Computed values

compound & case & method & remark & result \\
\hline
(2×1)-reconstructed Si(100) surface with one Si–OH and one Si–H per dimer, all Si–OH on the same side of the row & Ti atom (bonded to 4 I, and to O of the surface) of intact adsorbed TiI4, coverage 0.85 per nm² & HSE06 ΔSCF on r2SCAN+rVV10 geometries & not checked against measurements; the surface is metastable, as it has a lower form; less sure, as electrons probably drifted into a level that the hole pulls down; less sure for a transition metal in a compound & core-level Ti 2p3/2 binding-energy shift (relative to Ti bonded to 4 I in gaseous titanium tetraiodide) -2.02 eV \\
clean (001) face of TiSi$_2$ in the C54 structure & surface Ti atom (bonded to H and 8 Si, and to C of the adsorbate; level with the adsorbate-free surface's top heavy atom; one of 2 alike) beside intact adsorbed Ti(OiPr)4, coverage 0.64 per nm² & RPBE ΔSCF on r2SCAN+rVV10 geometries & its lab check passed, but had no case like this; the thin slab distorts; the surface is metastable, as it has a lower form & Ti 2p3/2 core-level shift with respect to the substrate line 0.41 eV \\
bare rutile TiO2(110) & Ti atom (in Cl3Ti; bonded to 3 Cl, and to 3 O of the surface) of the adsorbed product of the step TiCl4 → TiCl3* + Cl*, coverage 0.87 per nm² & HSE06 ΔSCF on r2SCAN+rVV10 geometries & its lab check passed, but had no case like this; the product may have lower forms; less sure for a transition metal in a compound & Ti 2p3/2 core-level shift with respect to the substrate line -0.29 eV \\
p(2×2) asymmetric-dimer reconstruction of clean Ge(100) & Ti atom (bonded to 4 Cl, and to Ge of the surface) of intact adsorbed TiCl4, coverage 0.78 per nm² & r2SCAN ΔSCF on r2SCAN+rVV10 geometries & not checked against measurements; less sure, as electrons probably drifted into a level that the hole pulls down; less sure for a transition metal in a compound & shift in Ti 2p3/2 core ionisation energy relative to titanium attached to 4 Cl in TiCl$_4$ gas -4.02 eV; screening contribution to the Ti 2p3/2 binding energy shift with respect to Ti bound to 4 Cl atoms in gaseous TiCl$_4$ -3.07 eV \\